Task: estimate the DFT-PBE result for VAlO$_4$ (100) (space group I-4m2) (thickness t = 3.7 Å).
Answer: surface energy σ 0.2 J/m2

Q: What does HSE06@PBE give for wurtzite AlN?
A: The computed bandgap energy is 5.4 eV.
In experiments on AlN (P63mc), the band gap is 6.2 eV (2H, direct).

Q: What does HSE06@PBE give for SnZnO$_3$ (100) (space group C2/m) (thickness t = 10.4 Å)?
A: The computed bandgap energy is 3.3 eV.
In experiments on SnZnO3 (phase not stated), the band gap is 3.5 eV (1e+20 carriers per cm³).

Q: What does DFT (LDA) give for a 2D sheet of MoSSe (space group P6$_3$mc) (1 ML) (remark: doubtful)?
A: The E$_{vac}$ − E$_{VBM}$ is 5.4 eV.

Q: What does HSE06@PBE give for Al$_3$YN$_4$ (100) (space group C2/m) (thickness t = 9.9 Å)?
A: The E$_{vac}$ − E$_{VBM}$ is 4.6 eV.

Task: estimate the PBE0 result for Sn$_2$PdNiZr$_2$ (space group P-4m2) (remark: doubtful: it includes the strain energy of another functional's geometry).
Answer: excess enthalpy over a mechanical mixture of F-43m ZrNiSn and F-43m ZrPdSn 10.96 meV/atom

Q: What does PBE+D3(BJ) give for phosphorus at the oxygen position (P$_\text{O}$) in In$_2$CdO$_4$ (space group I4$_1$/amd) (1/16 substitution) (remark: doubtful: it includes the strain energy of another functional's geometry)?
A: The ΔE$_{sub}$ is 5.0 eV.

Q: What does PBE+D3 give for a neutral Sn-on-S antisite in Sn2SSe3 (space group Pm) (24-atom cell, from the pure elements) (remark: doubtful: it includes the strain energy of another functional's geometry)?
A: The defect formation enthalpy ΔH$_f$ is 1.5 eV.

Task: estimate the RPBE result for InMgPO$_5$ (space group P2$_1$/c) (remark: doubtful).
Answer: hole conductivity effective mass (directional harmonic mean) 4.308 m₀

Q: What does DFT-HSE06 give for CdZnO$_2$ (space group P-4m2) (remark: doubtful: it includes the strain energy of another functional's geometry)?
A: The excess enthalpy over a mechanical mixture of F-43m ZnO and F-43m CdO is 27.11 meV/atom.

Q: What does DFT-PBEsol give for GaInTe$_2$ (11-20) (space group R-3m) (thickness t = 6.4 Å)?
A: The computed bandgap energy is 0.0 eV.

Q: What does MACE-MPA-0 (machine-learned potential) give for Cd substituting for Al (next to 2 As and 2 P) in Al3PAs2 (space group Imm2) (1 in 15)?
A: The ΔE$_{sub}$ is 1.2 eV.